Simulation summary

SrCaNCl (R-3m); SCAN+rVV10; heat of formation -1.81 eV per atom